First-principles data

ScPdP in F-43m
functional: r2SCAN
lowest zone-center optical phonon frequency (negative if imaginary): 218.1 cm⁻¹
κl,avg (300 K): 12.47 W/mK
lattice thermal conductivity (κxx + κyy + κzz)/3 at 300 K with one isotope per element: 13.35 W/mK

tetragonal ordered Sn0.5Si0.5Se2 in I-4
functional: DD-r2SCANH
theoretical bandgap: 2.97 eV

tetragonal Sc2TiPtN in P4/mmm
functional: PBEsol
DOS near EF (about ±0.2 eV): 0.862 states/eV per atom
G_Hill: 80.05 GPa
Young's modulus (Voigt–Reuss–Hill average): 206.1 GPa
stiffness matrix element C11: 279.5 GPa
stiffness matrix element C12: 68.34 GPa
stiffness matrix element C13: 109.9 GPa

triclinic Hg2SiSe3S in P1
functional: LMBJ
theoretical bandgap: 1.61 eV

tetragonal Li2MgCdP2 in P-4m2
functional: r2SCAN
lattice parameter a: 4.270 Å
length of lattice vector c: 6.025 Å
crystal density: 3.213 g/cm^3
⟨dNN⟩: 2.603 Å

tetragonal ordered Ca0.5Sr1.5Zn in P4mm, on the lattice of BaSr3Zn2
functional: PBEsol
phonon contribution to the basal-plane electrical resistivity at 300 K: 25.95 μΩ·cm
phonon-limited resistivity along the c axis at 300 K: 25.67 μΩ·cm
electron-phonon interaction constant lambda: 0.268
electron mean free path at 300 K: 8.876 nm

TiNiPtAl in F-43m, at 8 GPa
functional: PBEsol
DOS near EF (about ±0.2 eV): 0.821 states/eV per atom
avg. Fermi velocity vF: 2.962 10⁵ m/s

ScCoFeGe2 in I-4m2, -1.5% biaxial strain in the (001) plane
functional: MACE-MPA-0 (machine-learned potential)
E(ε) − E(0): 2.348 meV atom⁻¹
average of the two in-plane principal stresses (tension taken as positive): -1.746 GPa

orthorhombic TaAu in Pmma
functional: LDA
DOS near EF (about ±0.2 eV): 0.744 states/eV per atom
avg. Fermi velocity vF: 4.702 10⁵ m/s

Ga4SbP3 in P-43m
functional: PBEsol
cell volume per atom: 22.0 A^3/atom

BeCdSSe in Pmm2
functional: PBEsol
hole effective mass (harmonic mean over directions): 0.336 m0
G_Hill: 29.10 GPa
Young's modulus (Voigt–Reuss–Hill average): 76.62 GPa
VRH Poisson's ratio: 0.316
polycrystalline P-wave velocity: 4.788 km s⁻¹

tetragonal ordered Na0.5Li1.5O in P-4m2
functional: r2SCAN
theoretical smallest direct gap: 4.798 eV

rhombohedral CaIn2P2 in R-3m
functional: PBEsol
theoretical smallest direct gap: 0.519 eV

monoclinic Li2CdSiS3Te in Cm
functional: r2SCAN
crystal density: 3.454 g/cm^3
⟨dNN⟩: 2.308 Å
lattice parameter a: 8.125 Å
lattice parameter b: 7.915 Å
length of lattice vector c: 6.854 Å
conventional unit cell angle β: 124.4 °

tetragonal InSn in P4/mmm
functional: r2SCAN+SOC
DOS near EF (about ±0.2 eV): 0.487 states/eV per atom
avg. Fermi velocity vF: 11.70 10⁵ m/s

tetragonal Ag2Au in I4/mmm, +1% biaxial strain in the (001) plane
functional: MACE-MPA-0 (machine-learned potential)
E(ε) − E(0): 0.773 meV atom⁻¹
average of the two in-plane principal stresses (tension taken as positive): 0.661 GPa

cubic Ca3Mg in Pm-3m
functional: r2SCAN-L
remark: doubtful: it includes the strain energy of another functional's geometry
formation energy from the elements: 0.00 eV per atom

rhombohedral CaPdSb2O6 in R3, on the lattice of CaPdBi2O6
functional: PBEsol
remark: without LO-TO splitting
highest optical phonon frequency at Γ: 673 cm⁻¹

tetragonal Mg2CdZn2Te5 in I-4m2
functional: AM05+U
cell volume per atom: 31.4 A^3/atom

cubic YbPdAg4 in F-43m
functional: r2SCAN+SOC
cell volume per atom: 18.9 A^3/atom

tetragonal Pb3ZnSe4 in P4/mmm
functional: PBEsol
remark: without LO-TO splitting
highest optical phonon frequency at Γ: 188 cm⁻¹

tetragonal LiNiBr4 in I-4
functional: DD-RSH-CAM
maximum atom-resolved spin moment: 2.131 μB

cubic SrAlF6 in Fm-3m, +2.4% biaxial strain in the (001) plane
functional: PBEsol
DOS near EF (about ±0.2 eV): 1.700 states/eV per atom
E(ε) − E(0): 8.116 meV atom⁻¹
average of the two in-plane principal stresses (tension taken as positive): 2.638 GPa

rhombohedral KLu2FeO6 in R-3
functional: r2SCAN
G_Hill: 48.46 GPa
Young's modulus (Voigt–Reuss–Hill average): 122.4 GPa
stiffness matrix element C11: 192.1 GPa
stiffness matrix element C12: 73.74 GPa
stiffness matrix element C13: 23.18 GPa
stiffness matrix element C33: 162.0 GPa